crystal & symmetry & method & result & experiment \\
\hline
tetragonal ScMn2LiRb3F11 & P4/nmm & r2SCAN+U & density 4.05 g/cm3; E$_{hull}$ (compound itself excluded from the hull) 57 meV atom⁻¹ & - \\
rhombohedral Ga$_5$InN$_4$ & R3m & r2SCAN meta-GGA & density 6.37 g/cm3; E$_{hull}$ (compound itself excluded from the hull) 128 meV atom⁻¹; cohesive energy E$_c$ 3.97 eV/atom; electronic density of states at the Fermi level N(E$_F$) 0.18 per eV per atom & - \\
CoBTe3 & P-3 & r2SCAN+rVV10 & density 6.72 g/cm3; E$_{hull}$ (compound itself excluded from the hull) 147 meV atom⁻¹; cohesive energy E$_c$ 3.73 eV/atom; electronic density of states at the Fermi level N(E$_F$) 0.29 per eV per atom & - \\
chalcopyrite CuGaS2 & I-42d & r2SCAN meta-GGA & density 4.41 g/cm3; E$_{hull}$ (compound itself excluded from the hull) -68 meV atom⁻¹; cohesive energy E$_c$ 3.87 eV/atom & density = 4.35 g/cm³ (gallite, calculated from X-ray cell) \\
orthorhombic EuNi3N3 & Pmm2, No. 25 & r2SCAN meta-GGA & density 5.61 g/cm3; E$_{hull}$ (compound itself excluded from the hull) 54 meV atom⁻¹; cohesive energy E$_c$ 4.66 eV/atom; electronic density of states at the Fermi level N(E$_F$) 0.67 per eV per atom & - \\
triclinic NiCu$_2$TeO$_5$ & P$\bar{1}$ & r2SCAN+U & density 5.96 g/cm3 & - \\
ZnNi3O4 & P-3m1 & r2SCAN+U & density 6.83 g/cm3; E$_{hull}$ (compound itself excluded from the hull) 28 meV atom⁻¹ & - \\
monoclinic HgSe$_2$S$_4$ & C2 & r2SCAN meta-GGA & density 4.37 g/cm3; E$_{hull}$ (compound itself excluded from the hull) 63 meV atom⁻¹; cohesive energy E$_c$ 2.47 eV/atom & - \\